First-principles data

r2SCAN+rVV10 run on vitreous LaAlO₃, reaction Al-O + CH3OH → Al-OCH3 + H-O of one molecule with one Al-O bond, one 1.72 Å bond selected for a low-lying TS, attacked Al [4 O], leaving O [1 Al, 2 La], angles 103°, 143° to the bond, product (remark: a learned potential made the glass; other bonds change too; the attacked bond doesn't fully break) finished: Al–O distance for the scissile bond (attacked to departing atom) = 1.86 angstrom, r(Al_attacked–O_molecule) = 1.88 angstrom, separation between the incoming molecule's O and the transferred H = 3.37 angstrom, distance between the leaving O and the transferred H = 0.97 angstrom